DFT results

crystal & symmetry & theory & remark & top optical phonon [cm⁻¹] \\
\hline
Ti-Ag compound TiAg$_5$ & Cmmm, orthorhombic & PBEsol & without LO-TO splitting & 206 \\